Simulation summary

DFT (r2SCAN) predicts that Hf6In2N (space group Fm-3m) has an average surface energy of the equilibrium crystal shape of 1.68 J/m^2, a fraction of the Wulff shape covered by the predominant {hkl} family of 62 %, a flatness of the equilibrium crystal habit of 1, a Wulff shape elongation of 1, a sphericity of the Wulff shape of 0.93 and an E_form (5 nm NP) of -0.282 eV atom⁻¹.
G0W0@r2SCAN (with r2SCAN's spin-orbit coupling added) gives wolframite-type ZnWO4 a smallest vertical gap minus band gap by single-shot GW including spin-orbit effects of 0.00 eV.
DFT (r2SCAN) gives PdIr7N16 (space group P1, #1) a magnetization M of 0.00 Bohr magnetons per atom.
DFT (r2SCAN) predicts that a neutral O vacancy in LaMnO(AsO4) (space group P-1) has a change in net spin moment caused by a single vacancy of 0.00 μB.